First-principles data

crystal  space group  method  lightness (L*)  a*  b*  CIELAB chroma C*
hexagonal In2ZnMg6  P-62m, #189  DFT (r2SCAN)  92  0.00  -1  1
monoclinic Zn7Cu4Sr3  C2/m, #12  DFT (r2SCAN)  83  0.00  4  4
tetragonal InZn4Ag4  I4/mmm, #139  DFT (r2SCAN)  90  1  2  2
antiperovskite AlY3C  -  DFT (r2SCAN)  74  1  -9  9